## ordered SiZr0.5Ti0.5O4 [Pmm2]
MACE-MPA-0 (machine-learned potential) results
volume per atom: 11.6 Å³/atom

## YNbO4 [Cmmm], at 2.5 GPa
PBE results
direction-averaged hole mass mh (harmonic mean): 2.277 m0

## Fe5Co4Pd [P4/mmm]
LDA results
net spin moment: 2.04 μ_B/atom

## perovskite KNiF3, +1.6% biaxial (001) strain at constant perpendicular cell length
RPBE results
remark: doubtful
strain energy per atom: 3.437 meV/atom
mean biaxial stress (tension positive): 2.312 GPa

## NaCl-type MgSe
GW (G0W0@PBE) results
calculated min. direct gap: 3.910 eV
observed: MgSe (zinc blende, F-43m): band gap 4.05 eV (300 K)

## ordered In0.5Ga0.5AlO3 [R3], biaxial ε∥ = +1.5%, (0001) plane
PBEsol results
cell length a: 5.083 Å
lattice parameter c: 13.43 Å
crystal density: 5.547 g/cm3
average nearest-neighbor distance ⟨dNN⟩: 1.931 Å
shortest center-to-vertex distance in the O coordination polyhedron: 1.884 Å
maximum distance from O to its first-shell neighbors: 2.141 Å

## SnPb3S4 [Pm]
rev-vdW-DF2 results
volume per atom: 26.1 Å³/atom

## Ge3SiO8 [Cmmm]
PBEsol+D3(BJ) results
calculated min. direct gap: 2.116 eV

## Sc2AlN3 [Immm]
r2SCAN results
direction-averaged hole mass mh (harmonic mean): 0.404 m0
modulus of rigidity (Hill average): 163.1 GPa
E_VRH: 394.1 GPa
Poisson's ratio (Voigt–Reuss–Hill average): 0.208
polycrystalline longitudinal sound velocity: 10.24 km s⁻¹

## ReO3-type WO3
r2SCAN results
calculated min. direct gap: 2.024 eV
observed: WO3 (P21/c): smallest direct gap 3.5 eV (direct optical gap, photoelectrochemical)

## TaNSe [C2/m]
PBEsol results
formation energy: -0.71 eV per atom

## InAlO3 [Cm], -2.25% strain along the [001] axis, no transverse cell relaxation
r2SCAN results
calculated band gap: 2.38 eV

## rock salt AgF [Fm-3m], -1.2% uniaxial deformation along [001]
LDA results
remark: doubtful
mean density of states in a window of roughly ±0.2 eV centred on EF: 0.251 states/eV per atom

## ordered CsCd0.5Hg0.5F3 [Fm-3m]
PBE results
modulus of rigidity (Hill average): 18.41 GPa
E_VRH: 49.35 GPa
elastic constant C11: 80.80 GPa
elastic constant C12: 36.75 GPa
elastic constant C44: 16.33 GPa

## MgNi2O4 [Fddd], same cell size and shape as MgMn2O4
SCAN results
largest local spin magnetic moment μ_spin: 0.956 Bohr magnetons

## YGaN2 [P3m1]
vdW-DF-cx results
remark: doubtful
direction-averaged hole mass mh (harmonic mean): 1.711 m0